formula & symmetry & system & theory & electronic density of states near the Fermi level (within about 0.2 eV) [states/eV per atom] \\
\hline
magnesium nickel hydride MgNi2H3 & Cmce & (110) slab, film thickness 8.0 Å & EV93 & 0.309 \\
intermetallic Pt2AuZn3 & P4/mmm & - & r2SCAN+SOC & 0.254 \\
WSb2S & C2/m & (110) slab, film thickness 9.4 Å & DFT-r2SCAN & 0.363 \\
WRh2Cu & I4/mmm & (100) surface, 3.9 Å film & r2SCAN+SOC & 1.116 \\